First-principles data

cubic Sn3NbN (space group Pm-3m, cubic) | DFT-PBEsol (remark: without LO-TO splitting) | maximum zone-center phonon frequency (no LO-TO splitting): 305 cm-1
monoclinic ZrPtS3Se (space group Cm, monoclinic) | r2SCAN+D3(BJ) | D_calc: 6.097 g/cm^3 | avg. NN distance r_NN: 2.454 Å | a-axis length: 23.60 Å | lattice constant b: 3.633 Å | unit-cell edge length c: 6.010 Å | β angle of the conventional unit cell: 102.6 deg
MnFe3PtNi3 (space group Imm2) | PBEsol+DMFT | max. long-lived d moment (PM state): 3.147 μ_B | largest instantaneous d-electron local moment: 3.415 μ_B
Bi2Ir2O7 (space group Fd-3m), +1.5% biaxial strain in the (111) plane, other dimensions held | DFT-r2SCAN | avg. NN distance r_NN: 2.094 Å | min. Ir–1NN distance: 2.022 Å | maximum first-shell bond length around iridium: 2.040 Å
CS2 (space group P42/mnm), at 4.5 GPa | HSE06+D3 | computed E_g: 2.83 eV
wurtzite ZnO (space group P63mc), +1.2% biaxial strain in the (10-10) plane | r2SCANh | computed E_g: 2.04 eV [experiment: unstrained ZnO (P63mc): band gap 3.37 eV (300 K)]
tetragonal Y3Ru2In (space group P4/mmm, tetragonal) | optB88-vdW | density of states within about 0.2 eV of the Fermi energy: 0.546 states/eV per atom
tetragonal Ba2CuWO6 (space group I4/mmm, tetragonal) | DFT-HSE06 | computed E_g: 2.99 eV